First-principles data

La3InS6 (Cmc2_1, No. 36) by r²SCAN+rVV10 → shear modulus G 24.5 GPa, Young's modulus 65.0 GPa, ν 0.32, density ρ 4.50 g cm⁻³, B 61.4 GPa, universal anisotropy 0.31 [observed: La3InS6 (La3InS6 type, P21212): density 5.2 g/cm³ (single crystal, directly measured density)]
Ca2Ti7O16 (R-3, No. 148) by r2SCAN → shear modulus G 98.0 GPa, Young's modulus 254 GPa, ν 0.30, density ρ 4.29 g cm⁻³, B 209 GPa, universal anisotropy 0.59
ScRhSi2 (Pnma, No. 62) by r2SCAN → shear modulus G 93.3 GPa, Young's modulus 232 GPa, ν 0.24, density ρ 5.61 g cm⁻³, B 150 GPa, universal anisotropy 0.17 [observed: density 5.62 g/cm³ (ordered YZn3 type, from lattice constants, X-ray diffraction)]
SrGa2Al6 (P4/mmm, No. 123) by r2SCAN → shear modulus G 32.8 GPa, Young's modulus 85.1 GPa, ν 0.30, density ρ 3.82 g cm⁻³, B 70.1 GPa, universal anisotropy 0.25